First-principles data

crystal, symmetry, functional, result
C10H12O14Y2, P-1, HSE06 hybrid DFT, computed direct band gap 5.49 eV; computed SOC-corrected band gap 5.49 eV
FeCoSe2, No. 115, HSE06 hybrid DFT, computed direct band gap 1.89 eV